Simulation summary

Task: estimate the DFT (r2SCAN) result for NiPd3Sb2 (Cmc21, no. 36).
Answer: 3d orbital population per Ni atom (occupied states) 9.0, centroid of the occupied Ni 3d PDOS (EF = 0) -1.78 eV, 4d orbital population per Pd atom (occupied states) 9.4, centroid of the occupied Pd 4d PDOS (EF = 0) -3.24 eV, 5s orbital population per Sb atom (occupied states) 1.6 and centroid of the occupied Sb 5s PDOS (EF = 0) -10.28 eV

Q: What does DFT (r2SCAN) give for Ba2Pt2Sn (Immm, no. 71)?
A: The 5p orbital population per Ba atom (occupied states) is 6.0, the centroid of the occupied Ba 5p PDOS (EF = 0) is -13.73 eV, the 5d orbital population per Pt atom (occupied states) is 9.3, the centroid of the occupied Pt 5d PDOS (EF = 0) is -2.82 eV, the 5s orbital population per Sn atom (occupied states) is 1.6 and the centroid of the occupied Sn 5s PDOS (EF = 0) is -7.30 eV.

Task: estimate the DFT (r2SCAN) result for Yb2ScTaO6 (P21/c).
Answer: 5d orbital population per Ta atom (occupied states) 2.5, occupied Ta 5d band center relative to the valence band maximum -7.21 eV, 2p orbital population per O atom (occupied states) 4.9 and occupied O 2p band center relative to the valence band maximum -5.99 eV

Task: estimate the DFT (r2SCAN) result for LiSrAsS3 (P21/c, no. 14).
Answer: 4s orbital population per As atom (occupied states) 1.8, occupied As 4s band center relative to the valence band maximum -10.26 eV, 4p orbital population per As atom (occupied states) 2.8, 3p orbital population per S atom (occupied states) 5.0 and occupied S 3p band center relative to the valence band maximum -1.99 eV